NpI3 (Cmcm): calculated and measured properties

### Formation energy
| source | value | notes |
|---|---|---|
| r²SCAN+rVV10 | -1.425 eV/atom | calculated |
| experiment | -512.4 kJ/mol, or -1.3277 eV/atom | formation enthalpy, single crystal, 298 K |
| experiment | -120 kcal/mol, or -1.3 eV/atom | formation enthalpy, 298 K |
| experiment | -499 kJ/mol, or -1.29 eV/atom | formation enthalpy, orthorhombic, 298 K |

### Density
| source | value | notes |
|---|---|---|
| rVV10 | 6.742 g/cm³ | calculated |
| r²SCAN+rVV10 | 6.79 g/cm³ | calculated |
| experiment | 6.82 g/cm³ | 298 K |
| experiment | 6.92 g/cm³ | orthorhombic |